formula & space group & system & method & remark & substitution energy E$_{sub}$ [eV] \\
\hline
orthorhombic Ca$_{3}$GeO & Imma & antimony atom occupying a germanium lattice site (Sb$_{\mathrm{Ge}}$), substituted fraction x = 1/6 & DFT (PBEsol) & - & -0.5 \\
trigonal CoPtNi & P3m1 & iridium atom occupying a platinum lattice site (Ir$_{\mathrm{Pt}}$), substituted fraction x = 1/9 & DFT (PBE) & doubtful & 0.2 \\